Calculated properties

Q: What does PET-OMat-S (machine-learned potential) give for a neutral In monovacancy in spinel zinc indate (Fd-3m) (28-atom cell, from the pure elements)?
A: The E<sub>f</sub> is 7.66 eV.